Within optB88-vdW, monoclinic Li5TaO5 in #12 (uniaxial [100] strain of -1.6%) is found to have an average electron effective mass of 0.97 m_e.
Within DFT-PBE, trigonal GaBiO4 in #152 ((0001) biaxial strain, ε = -3%) (remark: doubtful) is found to have a direction-averaged hole mass mh (harmonic mean) of 2.148 m_e.
orthorhombic HfVO4 in #65 (uniaxial [001] strain of -1.5%) was studied in DFT-PBE, where its mean atomic volume equals 11 A^3/atom.
Within DFT-PBE, tetragonal LaIrPb3 in #107 is found to have an E_form of -0.2 eV per atom.